Simulation summary

Mg14ZnMnO16 in Pmmm, no. 47 / HSE06 / computed band gap: 3.87 eV
C22H42Si2 in P-1, no. 2 / r2SCAN+rVV10 / elastic constant (C24): -1.4 GPa / elastic constant (C25): -2.8 GPa / elastic constant (C26): 2.8 GPa / elastic constant (C34): -3.9 GPa / elastic constant (C35): -4.1 GPa / elastic constant (C36): 3.2 GPa
SmPSe4 in P-1, no. 2 / r2SCAN+rVV10 / nearest neighbours (P–Se): 2.16 Å / nearest neighbours (Sm–Se): 2.90 Å
MgZrZn10 in Pmmm / r²SCAN / absorption of a small sphere in water (400 to 700 nm): 9.4 μm²/μm³ / absorption of a small sphere in water (700 to 1350 nm): 4.1 μm²/μm³
Y2RhSn in P21/m, no. 11 / r²SCAN / electrons per atom (filled shells, Y 4d): 1.9 / band centre from the Fermi level (filled shells, Y 4d): -1.92 eV / electrons per atom (filled shells, Rh 4d): 8.4 / band centre from the Fermi level (filled shells, Rh 4d): -2.44 eV / electrons per atom (filled shells, Sn 5s): 1.4 / band centre from the Fermi level (filled shells, Sn 5s): -7.60 eV
TiCr2B2 in I4/mmm, no. 139 / r²SCAN / interband ε2 (0.5 eV): 58 / interband ε2 (0.75 eV): 44 / interband ε2 (1 eV): 40 / interband ε2 (1.25 eV): 33 / interband ε2 (1.5 eV): 28 / interband ε2 (2 eV): 29
K2ZrV2O8 in P-3, no. 147 / r²SCAN / electrons per atom (filled shells, K 3p): 6.0 / band centre from the valence band top (filled shells, K 3p): -11.20 eV / electrons per atom (filled shells, Zr 4d): 1.7 / band centre from the valence band top (filled shells, Zr 4d): -2.86 eV / electrons per atom (filled shells, V 3d): 3.0 / band centre from the valence band top (filled shells, V 3d): -2.73 eV
Ta3NbCo2 in Fmm2, no. 42 / r²SCAN (remark: metallic, and in good metals electrons carry most of the heat) / bulk over shear modulus: 2.95 / longitudinal sound speed: 4.95 km/s / transverse sound speed: 2.39 km/s / mean sound speed: 2.69 km/s / Debye temperature: 323 K / minimum lattice thermal conductivity: 0.88 W/(m K)
Ca2CuGe6 in Amm2, no. 38 / r²SCAN / mean Bader charge (Ca): 1.38 e / mean Bader charge (Cu): -0.33 e / mean Bader charge (Ge): -0.41 e
SrIrZn2 in Cmcm, no. 63, 193Ir nuclear gamma resonance (NGR) spectrum / r²SCAN / isomer shift against Ir metal (Ir): 0.89 mm/s
Hg2F5 in P-1, no. 2 / r²SCAN / electron density of states mass: 7.1 m_e / effective density of conduction states at 300 K: 4.8e+20 per cm³ / distance to the next conduction band of its spin: 0.01 eV / hole mass: 6.7 m_e / hole density of states mass: 8.7 m_e / effective density of valence states at 300 K: 6.5e+20 per cm³
Zr5Sn2Ge2 in Cmce, no. 64 / r²SCAN / states at Fermi level with spin-orbit coupling: 0.63 per eV per atom